First-principles data

Q: What does RPBE-D3//r²SCAN+rVV10 give for H2S/β-Ga2O3(010) (clean surface) (non-dissociative adsorption, θ = 0.73 nm⁻²) (remark: not checked against measurements; the surface is metastable, as it has a lower form; at best metastable, as a reacted form is lower in r2SCAN+rVV10)?
A: The adsorption energy (negative if bound) is -0.84 eV.

Q: What does r²SCAN on HSE06 geometries give for a B_Si center in tetragonal HfO4Si in I41/amd (charge 0, spin 1/2, about Cs symmetry, nucleus: B with 4 O at 1.45 to 1.63 Å, part of the defect, 1.63 Å from the atom with the most spin) (remark: in a test radical the isotropic part was over 25% off the all-electron value)?
A: The isotropic hyperfine parameter a for ¹¹B is -15.7 MHz and the ¹¹B anisotropic hyperfine constant b (A∥ = a + 2b) is 2.16 MHz.

Task: estimate the PBE0-D3(BJ)//ωB97X-D3(BJ) result for the gas-phase ion-pair formation e⁻ + Cu(NMe2) → Cu⁺ + NMe2⁻ + e⁻ (remark: not checked against measurements).
Answer: thermochemical onset at 0 K 9.29 eV

Q: What does harmonic transition-state theory on optB88-vdW//rev-vdW-DF2 give for the elementary step HCOOH* → COOH* + H* on CH2CHCH2-covered Rh(111) with 3.0 preadsorbed CH2CHCH2 per nm² (1.01 nm² surface supercell) (remark: the same calculation in rev-vdW-DF2 missed its lab check on clean surfaces' barriers; any barrier to entering the layer is left out)?
A: The log10 of the reactive sticking probability at 300 °C, assuming no blocking by the layer is -1.2.

Task: estimate the a collision-limit estimate on ωB97M-V//PBE0-D3(BJ) result for the gas-phase reaction GeMe3(OAc) → GeMe3 + OAc (remark: not checked against measurements).
Answer: log10 k∞ (s⁻¹), upper bound, 200 °C -28.7, log10 k∞ (s⁻¹), upper bound, 300 °C -20.3 and log10 k∞ (s⁻¹), upper bound, 400 °C -14.4

Task: estimate the DFT (LDA) result for zinc blende AlN with Ca on 4.17% of the cation sites and O on 4.17% of the anion sites (stress-free, one quasi-random Al46Ca2N46O2 cell) (remark: not checked against measurements).
Answer: a-axis lattice parameter 4.371 Å

Q: What does rev-vdW-DF2 give for C in place of one Co atom 0.7 Å below the Si-terminated CoSi2(111) surface?
A: The height h of C above the top atoms of the bare surface is -0.84 Å, the deviation of the carbon atom from the regular lattice position is 0.47 Å, the nearest-neighbor C–Si distance is 1.98 Å, the Bader net atomic charge Q(C) is -2.13 e and the largest shift in a host atom's position is 0.31 Å.

Q: What does HISS give for H_i at the a-SiO2/a-InGaZnO4 interface (model no. 2) (distance to interface 1 = 0.6 Å, in a-InGaZnO4, CN(O) = 1 at q = +1, CN(In) = 1 and CN(Zn) = 1 at q = -1) (remark: one site in one model; shallow levels aren't counted; includes a wider rearrangement of the stack)?
A: The stable charge state across the a-InGaZnO4 band gap is 1 e.